Calculations on the band of the umbrella of CH3 bonded to three Ru (one mode per cell) at the reacting site after the step InMe3 → InMe2* + Me* on bare Ru(0001) (1.0 nm² cell) with r2SCAN+rVV10 (remark: not checked against measurements; the product may have lower forms) yield a surface-normal component of the infrared intensity per cell of 11 km/mol. Calculations on a hydroxyl's O at interstitial H (charge +1) in a-In–Ga–Zn–O with cation ratio In:Ga:Zn = 1:1:4 with r2SCAN with half a core hole (remark: such values missed their lab check; a learned potential made the glass; most sites include a lasting rearrangement of the glass) yield a centroid of the O K-edge X-ray absorption spectrum from 528 to 548 eV, broadened by 1 eV, aligned to the experimental peak of ZnO and averaged over the 6 O sites coordinated by 1 In and 2 Zn of 540.18 eV, a centroid of the O K-edge X-ray absorption spectrum between 528 and 548 eV, broadened by 1 eV, aligned to the experimental peak of ZnO and averaged over the 5 sites where O is coordinated by 3 Zn of 540.14 eV, an O K-edge XAS onset shift vs. the same atom without the defect (mean of 23 sites) of 1.92 eV, a shift of the O K-edge absorption threshold with respect to the same atom in the absence of the defect, minimum across 23 sites of 1.35 eV, a highest value over 23 sites of the oxygen K-edge X-ray absorption onset shift, referenced to the same atom without the defect of 2.61 eV and a 1σ spread in the O K-edge onset shift across 23 sites of 0.27 eV. Calculations on the encounter complex for gas-phase conversion of ScBr3 and BCl3 into ScBr2Cl and BBrCl2 by ligand exchange (total electron spin 0) with ωB97X-D3(BJ) yield a r(B–Br) for the bond made in the reaction of 3.25 angstrom and a MBO of the B–Br bond that forms in the reaction of 0.06. With DD-r2SCAN, we obtain for the point defect Co_Al in rhombohedral perovskite lanthanum aluminum oxide (ground-state configuration in each charge state) (remark: rough, as the host's stress is far from linear; not checked against measurements) a relaxation volume of the defect with charge -1, electron chemical potential at the VBM of 9.1 Å3 and a ΔV_rel (q = -1, EF = EC) of 10.5 Å3. With GGA-PBEsol, we obtain for the band of the O-H stretch of weakly hydrogen-bonded OH bonded to two Al (the higher in wavenumber of 2 such; one mode per cell) at the reacting site after the step O-SiMe3* + Al2Me6 → O-Al2Me5* + SiMe4 (earlier: SiMe3(NMe2) binds at O-H and loses NMe2 as HNMe2) on α-Al2O3(0001) (hydroxylated, bridging OH: 15.3 nm⁻²) (computational cell 1.4 nm² in area) (remark: the product may have lower forms) a mean length of the bonds involved in the stretch of 0.969 angstrom. Calculations on W_Ga point defect close to the interface of amorphous HfO2 on amorphous InGa3Zn2O8 (at a depth of 0.9 Å in amorphous InGa3Zn2O8 from interface 2, 4-fold coordinated by O) with HISS (remark: one site in one model; one charge is only metastable; a charge may be bound only by the small cell) yield an Et − Ev (0/-1), a-InGa3Zn2O8 of 5.05 eV. With r2SCAN with semicore states, we obtain for an O atom (bonded to 3 In and 1 Zn at 2.10 to 2.22 Å) in amorphous In-Ga-Zn oxide (In:Ga:Zn = 2:1:2) (defect-free, quenched sample 5) (remark: such values missed their lab check; a learned potential made the glass) a C_Q(¹⁷O) of -2.57 MHz. With GGA-PBEsol, we obtain for Cr_i migration in zinc-blende ZnS (path: the lowest for long-range travel, charge +1) (remark: not checked against measurements) a diffusion barrier of 0.59 eV, a migration volume (positive if pressure raises the barrier) of 4.7 Å3, a dE_m/dε for in-plane biaxial strain, (001) plane (ε > 0 in tension) of -18 meV/%, a smallest signed change in migration barrier per unit tensile strain over all orientations, uniaxial stress along [110] of -20 meV/% and a largest (most positive) strain coefficient of the migration energy among orientations, under uniaxial tension along [110] of 1 meV/%. With r2SCAN with semicore states, we obtain for an O atom (bonded to 2 In and 1 Ga at 1.86 to 2.19 Å) in a-In–Ga–Zn–O with cation ratio In:Ga:Zn = 3:1:1 (pristine structure from quench run 8) (remark: such values missed their lab check; a learned potential made the glass) a C_Q(¹⁷O) of 5.30 MHz. With r²SCAN, we obtain for a Ga atom (bonded to 4 O; 3.73 Å from the defect) at an O vacancy with one H 2.0 Å away (charge -1; as H on metal; the missing O was bonded to 3 Ga; the metals nearest to the vacant site are Ga at 1.2 Å, Ga at 1.5 Å, Ga at 2.9 Å, Ga at 3.3 Å and Ga at 3.5 Å) in a-GaZnO (Ga:Zn = 5:1) (remark: not checked against measurements; a learned potential made the glass; metals trap two of the electrons; includes a lasting rearrangement of the glass; without the cell's charged background, about 0.2 eV higher per unit of positive charge; with the core hole its sign may differ) a Ga 1s BE shift (initial state only) vs. mean Ga BE of the defect-free film of -0.05 eV and a Ga 1s binding energy shift in the initial-state approximation, relative to the same atom without the defect of 0.04 eV. With binary-encounter-Bethe (BEB) theory on G0W0 levels//ωB97X-D3(BJ), we obtain for gaseous Ag(OH) (name: hydroxosilver) (remark: not checked against measurements) a total electron ionization (EI) cross-section maximum of 8.49 Å² and an electron ionization (EI) cross-section peak energy of 86 eV. Calculations on the transition state of the gas-phase ligand exchange Rh(acac)(cod) + SiCl4 → Rh(cod)Cl + SiCl3OC(CH3)(CHC(CH3)(O)) (singlet path, step 1 of 2; acac: acetylacetonate, cod: 1,5-cyclooctadiene) with ωB97X-D3(BJ) yield a r(Si–O) for the bond made in the reaction of 2.25 angstrom and a MBO of the Si–O bond that forms in the reaction of 0.28. Calculations on a Zn atom (bonded to 4 O; 3.67 Å from the defect) at an O vacancy holding one H (charge -1; as H on metal; the missing O was bonded to 2 In and 2 Zn; nearest metals Zn at 1.8 Å, Zn at 2.0 Å, In at 2.3 Å, In at 2.7 Å and Zn at 3.4 Å) in a-InZnO (In:Zn = 1:5) with r²SCAN (remark: such values missed their lab check; a learned potential made the glass; it may ionize in a larger cell; metals trap two of the electrons, and in HSE06 such forms are almost never as stable as charge +1) yield a ⁶⁷Zn quadrupolar coupling constant C_Q of -11.1 MHz and a ηQ of 0.81. Calculations on the V_O–Nb_Zr pair in monoclinic zirconium oxide (charge -2, spin 1/2, on the O site with 4 Zr at a mean 2.21 Å, about C1 symmetry, nucleus: O with 3 Zr at 2.04 to 2.17 Å, 3.55 Å from the atom with the most spin) with r2SCAN on HSE06 geometries (remark: the sign means little, as η is near 1) yield a ¹⁷O quadrupole coupling constant of 0.60 MHz. Calculations on a Ga atom (bonded to 4 O; 3.31 Å from the defect) at an O vacancy (charge +2; the missing O was bonded to 2 In and 1 Ga; nearest metals In at 2.0 Å, Ga at 2.1 Å, Ga at 2.5 Å, In at 2.7 Å and Ga at 3.3 Å) in a-InGaZnO4 cooled at a rate of 3 × 10¹² K/s with r²SCAN (remark: such values missed their lab check; a learned potential made the glass) yield a ⁷¹Ga quadrupolar coupling constant C_Q of 12.0 MHz and a ηQ of 0.77. With rev-vdW-DF2, we obtain for the band of the Si-O stretch of O bonded to Mo and Si (mixed with the Mo-O stretch of O bonded to Mo and Si; one mode per cell) at the reacting site after the step O-MoOCl3* + H2S → O-MoOCl2(SH)* + HCl (earlier: MoOCl4 binds at O-H and loses Cl as HCl) on α-cristobalite SiO2(101) surface with 4.9 single silanol groups per nm² (computational cell 1.6 nm² in area) (remark: the product may have lower forms) a mean length of the bonds involved in the stretch of 1.666 angstrom. Calculations on the Zn_Al–O_N pair in wurtzite aluminum nitride (space group No. 186) (charge +1, spin 1/2, about Cs symmetry, nucleus: Zn with 3 N at 1.92 to 2.13 Å and 1 O at 2.15 Å, part of the defect, 2.13 Å from the atom with the most spin) with HSE (remark: the isotropic part lacks core polarization) yield a ⁶⁷Zn Fermi contact parameter a of -78.8 MHz and a ⁶⁷Zn anisotropic hyperfine constant b (A∥ = a + 2b) of 9.38 MHz. Calculations on P on the Si site at the coincidence interface between tetragonal WSi2(110) and Ta-terminated TaN(0001) in the WC structure (most energetically favourable site, 1 impurity atom per 0.71 nm², cell matching 4:9, misorientation 0.2°, strain on TaN 3.1%/2.3%) with r²SCAN (remark: an idealized interface, with no sites tried inside the TaN) yield a solute-to-nearest-W distance for the P solute of 2.44 angstrom, a solute-to-nearest-Ta distance for the P solute of 2.47 angstrom, a solute-to-nearest-Si distance for the P solute of 2.50 angstrom, a P solute charge from Bader analysis of -1.01 e and a Voronoi volume of the P solute of 13.3 Å3. Calculations on an ordered alloy with Ag on 1 of 16 Cu sites in Cu (space group Fm-3m) (neutral Cu15Ag cell of symmetry Im-3m, in tension along [110], other stresses relaxed) with r²SCAN yield an energy relative to the unstrained structure at 8.8% tensile strain of 21.8 meV/atom and an energy relative to the unstrained structure at 10% tensile strain of 25.4 meV/atom. With HSE06-D3(BJ) on r2SCAN+rVV10 geometries, we obtain for a parallel bilayer of CdI2-type ZnCl2 on PtS2 in AbC BcA stacking (anion positions in capital letters, lowest plane first, strained to remove the lattice mismatch) (remark: not checked against measurements; sensitive to the layer spacing, which this method didn't relax) a bilayer energy minus that of the AbC AbC stacking sequence of 2.76 meV per unit cell. With HSE06 ΔSCF on r2SCAN+rVV10 geometries, we obtain for a surface Hf atom (bonded to 6 O, and to 2 F of the adsorbate; 1.6 Å below the adsorbate-free surface's top heavy atom) beside reacted F2 (split into 2 × F (on Hf)) on HfO2(-111) (monoclinic, hydroxylated, 2.3 terminal OH + 2.3 bridging OH + 2.3 H2O per nm²) (at a coverage of 0.76/nm²) (remark: its lab check passed, but had no case like this; its calibration, in a metal, may not carry over; other products may be lower; less sure for a transition metal in a compound) a BE(Hf 4f7/2) relative to E_vac of the surface prior to adsorption (single-line experimental calibration) of 21.14 eV. With ωB97X-D3(BJ), we obtain for the gas-phase reaction BBr2F + HF → BBrF2 + HBr a length of the newly formed B–F bond in the first product of 1.32 angstrom, a Mayer bond index for the B-F bond formed in the first product of 1.27, a Hirshfeld atomic charge of boron in product 1 of 0.32 e, a r(H–Br) for the bond formed in the second product of 1.42 angstrom and a Mayer bond index for the H-Br bond formed in the second product of 0.99. Calculations on a Ga atom (bonded to 5 O at 1.83 to 2.23 Å) in a-InGaO (In:Ga = 2:1) (pristine structure from quench run 8) with LAK on r2SCAN geometries (remark: such values missed their lab check; a learned potential made the glass) yield a ⁷¹Ga quadrupolar coupling constant C_Q of 21.6 MHz. Calculations on an I atom (bonded to Ti, and to 3 Mo of the surface; one of 2 alike) of intact adsorbed TiI4 on pristine Mo(110) (at a coverage of 0.89/nm²) with r2SCAN on r2SCAN+rVV10 geometries (remark: partly dissociated, with a bond stretched by over 18%; at best metastable, as a reacted form is lower) yield a ground-state Bader charge of I of -0.50 e, an atoms-in-molecules (AIM) charge on I with the core vacancy present and its charge counted of -0.13 e and a screening electrons gained by the adsorbate with the core hole (Bader count, which overstates charge transfer) of 0.72.